r2SCAN run on Ba4Mg2AgAuSn4 (space group Imm2) finished: atomic volume = 33.8 Å3/atom
Stillinger-Weber (force field) run on orthorhombic ordered HgSe₀.₇₅S₀.₂₅ (space group Amm2), -1.5% [010] uniaxial strain finished: atomic volume = 29.3 Å3/atom